DFT results

crystal & case & theory & ωE (stiffest axis, all other atoms clamped) [cm-1] & single-atom vibrational frequency along the axis of intermediate stiffness with all other atoms frozen [cm-1] & Einstein wavenumber along the softest principal axis (all other atoms fixed) [cm-1] \\
\hline
2H-aluminum nitride & Hf on the Al site adjacent to the H interstitial, charge 0, Cs symmetry, atom: the defect's H, with 2 Al, 1 Hf and 1 N as neighbours & DFT-r2SCAN & 1876 & 1461 & 1261 \\